1. MgBeSn2P4 [I-4]: PBEsol, with HSE06's band energies relative contribution of acoustic phonons to the resistivity for conduction electrons, to the nearest 5 per cent 5 %, electron transport relaxation time τ_e 90 fs, μ_e (best axis, full e–ph matrix elements) 620 cm²/Vs, absolute value of the Seebeck coefficient S at n = 10¹⁸ cm⁻³ (n-type, same model) 350 μV K⁻¹, conduction-band density-of-states mass from the HSE06 band structure 0.49 m_e, ab-plane electron mobility μ_e for tetragonal, trigonal or hexagonal symmetry 620 cm²/Vs
2. CuAlS2 (copper aluminum disulfide) [P-42c, No. 112]: PBEsol, with HSE06's band energies relative contribution of acoustic phonons to the resistivity for conduction electrons, to the nearest 5 per cent 5 %, electron transport relaxation time τ_e 91 fs, μ_e (best axis, full e–ph matrix elements) 600 cm²/Vs, absolute value of the Seebeck coefficient S at n = 10¹⁸ cm⁻³ (n-type, same model) 270 μV K⁻¹, conduction-band density-of-states mass from the HSE06 band structure 0.26 m_e, ab-plane electron mobility μ_e for tetragonal, trigonal or hexagonal symmetry 600 cm²/Vs
3. InSbSe3 [Pnma]: PBEsol, with HSE06's band energies relative contribution of acoustic phonons to the resistivity for conduction electrons, to the nearest 5 per cent 5 %, electron transport relaxation time τ_e 20 fs, μ_e (best axis, full e–ph matrix elements) 180 cm²/Vs, absolute value of the Seebeck coefficient S at n = 10¹⁸ cm⁻³ (n-type, same model) 430 μV K⁻¹, conduction-band density-of-states mass from the HSE06 band structure 0.74 m_e, weighted electron mobility μ(m*_DOS/m_e)^(3/2) 62 cm²/Vs
4. ordered Ge0.25Si0.75C [P-4m2, No. 115], carriers: electrons: PBEsol, with HSE06's band energies relative contribution of acoustic phonons to the resistivity for conduction electrons, to the nearest 5 per cent 30 %, conduction-band density-of-states mass from the HSE06 band structure 0.47 m_e